Experimentally, undoped MgSe (zinc blende, F-43m) has a band gap of 4.05 eV (300 K). HSE06@PBE predicts that a neutral Se interstitial (Se_i) in zincblende magnesium selenide (supercell of 32 atoms) has a calculated max. energy gap near EF of 2.945 eV and a calculated highest occupied to lowest unoccupied eigenvalue gap of 2.945 eV.